Simulation summary

Sc3Pd2Cu (P-3m1) by r2SCAN → Im ε_inter at ħω = 0.5 eV 36, Im ε_inter at ħω = 0.75 eV 13, Im ε_inter at ħω = 1 eV 10, Im ε_inter at ħω = 1.25 eV 10, Im ε_inter at ħω = 1.5 eV 7.3, Im ε_inter at ħω = 2 eV 5.3
BBa2Cl17Zr6 (I4/m) by r²SCAN+rVV10 → principal EFG component Vzz at the Ba site -9.00 ×10²¹ V/m², EFG asymmetry parameter η at the Ba site 0.00, magnitude of e²qQ/h at the Ba site 51.3 MHz, highest ν_NQR(Ba) 25.7 MHz, principal EFG component Vzz at the B site 0.051 ×10²¹ V/m², EFG asymmetry parameter η at the B site 0.00